Calculated properties

crystal  case  method  remark  activation energy from the adsorbed reactant [eV]  transition-state energy referenced to the vapour-phase reactant [eV]  transition-state destabilisation relative to the clean surface, both energies referenced to the gas (positive = less stable) [eV]
the reaction Rh(CH2CHCH2)(CO)2* → Rh(CH2CHCH2)(CO)* + CO* on Rh(111) precovered with 6.0 NH per nm²  1.01 nm² cell  RPBE//rev-vdW-DF2  the layer rearranges into a higher form than its reference, and a lower one may exist  0.15  -0.30  1.11